Computed values

According to rev-vdW-DF2, the reaction Ru(PhEt)(chd)* → Ru(cyclo[C(CHCH3)CHCHCHCHCH])(chd)* + H* on Ru(0001) precovered with 5.0 H per nm² (1.59 nm² cell, PhEt: ethylbenzene, chd: 1,3-cyclohexadiene) (remark: this method missed its lab check on clean surfaces' barriers; the search may have missed a lower arrangement of the layer) has a reaction barrier measured from the adsorbed reactant of 0.32 eV and a difference in gas-referenced transition-state energy between the covered and clean surfaces (covered − clean) of 0.11 eV.